First-principles data

unmodified aluminum (111), ordered monolayer of the thiol C12H23F3S (R-SH → RS* + ½ H2, R = 12,12,12-trifluorododecyl), 3.63 molecules/nm², 1 per cell
functional: r2SCAN+rVV10 on rev-vdW-DF2 geometries
remark: not checked against measurements; a thicker slab binds a little more weakly
SAM formation energy per molecule vs the unfunctionalized surface and gas-phase precursor (negative if exothermic): -2.24 eV

unmodified platinum (111), ordered monolayer of the sulfonic acid C6H6O3S (R-SO3H → RSO3* + ½ H2, R = phenyl), 4.28 molecules/nm², 2 per cell
functional: BEEF-vdW on rev-vdW-DF2 geometries
remark: not checked against measurements; includes a rearrangement of the surface
SAM formation energy per molecule vs the unfunctionalized surface and gas-phase precursor (negative if exothermic): -0.24 eV

bare Ir(111), ordered monolayer of the phosphonic acid C6H7O3P (R-PO(OH)2 → RPO3* + H2, R = phenyl), 4.49 molecules per nm², 2 per cell
functional: rev-vdW-DF2
remark: not checked against measurements; a thicker slab probably binds a little more strongly
SAM formation energy per molecule vs the unfunctionalized surface and gas-phase precursor (negative if exothermic): -1.26 eV
ΔE<sub>rxn</sub> per unit area (vs uncoated surface + gas, negative if exothermic): -5.7 eV/nm²

bare wurtzite ZnO(10-10), ordered monolayer of the phosphonic acid C2H7O3P (R-PO(OH)2 → RPO3H* + H*, R = ethyl, H* on a surface anion), 2.98 molecules/nm², 1 per cell
functional: rev-vdW-DF2
remark: not checked against measurements
SAM formation energy per molecule vs the unfunctionalized surface and gas-phase precursor (negative if exothermic): -3.43 eV
ΔE<sub>rxn</sub> per unit area (vs uncoated surface + gas, negative if exothermic): -10.2 eV/nm²

bare α-Al<sub>2</sub>O<sub>3</sub>(1-102) slab, ordered monolayer of the sulfonic acid C8H18O3S (R-SO3H → RSO3* + H*, R = octyl, H* on a surface anion), 4.11 molecules/nm², 1 per cell
functional: optB88-vdW on rev-vdW-DF2 geometries
remark: not checked against measurements
SAM formation energy per molecule vs the unfunctionalized surface and gas-phase precursor (negative if exothermic): -4.43 eV

pristine (110) face of NiAl, ordered monolayer of the thiol C7H8S (R-SH → RS* + ½ H2, R = benzyl), 3.46 molecules/nm², 2 per cell
functional: r2SCAN+rVV10 on rev-vdW-DF2 geometries
remark: not checked against measurements
SAM formation energy per molecule vs the unfunctionalized surface and gas-phase precursor (negative if exothermic): -1.63 eV
work function of the unfunctionalized surface: 4.86 eV

4H-SiC(0001), with one OH on each top Si atom, ordered monolayer of the silanetriol C6H8O3Si (O-H* + R-Si(OH)3 → O-Si(OH)2R* + H2O, R = phenyl), 3.49 molecules per nm², 2 per cell
functional: BEEF-vdW on rev-vdW-DF2 geometries
remark: not checked against measurements; on the hexagonally stacked one of this polytype's two terraces; the silanes aren't cross-linked
SAM formation energy per molecule vs the unfunctionalized surface and gas-phase precursor (negative if exothermic): -0.02 eV

bare tetragonal SrTiO3(001), TiO2-ended, ordered monolayer of the phosphonic acid C10H6F17O3P (R-PO(OH)2 → RPO3H* + H*, R = 1H,1H,2H,2H-perfluorodecyl, H* on a surface anion), 2.2 molecules/nm², 2 per cell
functional: rev-vdW-DF2
remark: not checked against measurements
SAM formation energy per molecule vs the unfunctionalized surface and gas-phase precursor (negative if exothermic): -3.57 eV
ΔE<sub>rxn</sub> per unit area (vs uncoated surface + gas, negative if exothermic): -7.9 eV/nm²

pristine (100) face of TiN, ordered monolayer of the carboxylic acid C7H5F9O2 (R-COOH → RCOO* + ½ H2, R = 1H,1H,2H,2H-perfluorohexyl), 3.74 molecules/nm², 2 per cell
functional: rev-vdW-DF2
remark: not checked against measurements
SAM formation energy per molecule vs the unfunctionalized surface and gas-phase precursor (negative if exothermic): -2.59 eV
ΔE<sub>rxn</sub> per unit area (vs uncoated surface + gas, negative if exothermic): -9.7 eV/nm²
work function of the unfunctionalized surface: 3.20 eV

clean h-La<sub>2</sub>O<sub>3</sub>(0001) surface, ordered monolayer of the thiol C10H5F17S (R-SH → RS* + H*, R = 1H,1H,2H,2H-perfluorodecyl, H* on a surface anion), 2.49 molecules/nm², 1 per cell
functional: rev-vdW-DF2
remark: not checked against measurements; includes a rearrangement of the surface
SAM formation energy per molecule vs the unfunctionalized surface and gas-phase precursor (negative if exothermic): -1.75 eV
ΔE<sub>rxn</sub> per unit area (vs uncoated surface + gas, negative if exothermic): -4.4 eV/nm²

pristine (10-10) face of GaN, ordered monolayer of C6H6O (R-OH → RO* + H*, R = phenyl, H* on a surface anion), 2.43 molecules/nm², 2 per cell
functional: BEEF-vdW on rev-vdW-DF2 geometries
remark: not checked against measurements
SAM formation energy per molecule vs the unfunctionalized surface and gas-phase precursor (negative if exothermic): -2.74 eV

clean rutile SnO<sub>2</sub> (110) surface, ordered monolayer of the thiol C11H24OS (R-SH → RS* + H*, R = 11-hydroxyundecyl, H* on a surface anion), 4.66 molecules/nm², 2 per cell
functional: rev-vdW-DF2
remark: not checked against measurements; sensitive to the slab's thickness
SAM formation energy per molecule vs the unfunctionalized surface and gas-phase precursor (negative if exothermic): -2.18 eV
ΔE<sub>rxn</sub> per unit area (vs uncoated surface + gas, negative if exothermic): -10.2 eV/nm²

bare tetragonal W2N(001), of the β-Mo2N type, ordered monolayer of the thiol C10H5F17S (R-SH → RS* + ½ H2, R = 1H,1H,2H,2H-perfluorodecyl), 3.64 molecules per nm², 2 per cell
functional: optB88-vdW on rev-vdW-DF2 geometries
remark: not checked against measurements; the uncoated surface has a lower, rebuilt form
SAM formation energy per molecule vs the unfunctionalized surface and gas-phase precursor (negative if exothermic): -3.33 eV

bare RuAl(110), ordered monolayer of the alkyne C14H26 (R-C≡CH → RCC* + ½ H2, R = dodecyl), 3.19 molecules per nm², 2 per cell
functional: BEEF-vdW on rev-vdW-DF2 geometries
remark: not checked against measurements; r2SCAN+rVV10's magnetism here may be an artefact
SAM formation energy per molecule vs the unfunctionalized surface and gas-phase precursor (negative if exothermic): -2.34 eV
work function of the unfunctionalized surface: 4.91 eV

unmodified nickel (111), ordered monolayer of the phosphonic acid C11H23O3P (R-PO(OH)2 → RPO3H* + ½ H2, R = undec-10-enyl), 3.85 molecules/nm², 1 per cell
functional: rev-vdW-DF2
remark: not checked against measurements
SAM formation energy per molecule vs the unfunctionalized surface and gas-phase precursor (negative if exothermic): -2.20 eV
ΔE<sub>rxn</sub> per unit area (vs uncoated surface + gas, negative if exothermic): -8.5 eV/nm²
work function of the unfunctionalized surface: 5.37 eV

bare ZrN(100), ordered monolayer of the thiol C10H5F17S (R-SH → RS* + ½ H2, R = 1H,1H,2H,2H-perfluorodecyl), 3.18 molecules per nm², 2 per cell
functional: rev-vdW-DF2
remark: not checked against measurements
SAM formation energy per molecule vs the unfunctionalized surface and gas-phase precursor (negative if exothermic): -2.45 eV
ΔE<sub>rxn</sub> per unit area (vs uncoated surface + gas, negative if exothermic): -7.8 eV/nm²
work function of the unfunctionalized surface: 2.74 eV